Task: estimate the mBEEF result for GaTi6As2 [P-62m, hexagonal].
Answer: electronic density of states near the Fermi level (within about 0.2 eV) 0.406 states/eV per atom